Computed values

Formula & System & Method & Remark & Binding-energy shift of the Si 2p photoemission line from its mean position in the defect-free Si interior [eV] & Si 2p initial-state shift with respect to the average binding energy in the interior of the silicon without the defect [eV] & Screening contribution to the Si 2p binding-energy shift with respect to the average inside the silicon without the defect [eV] \\
\hline
(110)Si/SiO$_{2}$ structure & Si atom (bonded to 1 O at 1.67 Å and 3 Si at 2.35 to 2.37 Å; 4.4 Å from the defect's centre; 0.6 Å into the Si from the interface) at interstitial H (charge -1; 4.5 Å into the Si from the interface) in a stack & PBEsol ΔSCF on HSE06 geometries & atoms' shifts narrowly missed their lab check; one small model of the interface; the frozen core made Si's shifts 12% too large in test molecules & 0.44 & 0.08 & 0.36 \\